Crystal  Space group  System  Method  Maximum atom-resolved spin moment [μB]
chromium tribromide  -  isolated sheet, in-plane strain: +1.5%, biaxial  PBEsol  2.861
orthorhombic MgAg2FeF7 (magnesium silver iron fluoride)  Ima2  -  r2SCAN  4.280
orthorhombic Sc4Pt5Ni2Ge2 (scandium platinum nickel germanide)  Pbam  -  PBE  0.000
orthorhombic CaNi2O3 (calcium nickel oxide)  Immm  -  PBE+U  1.760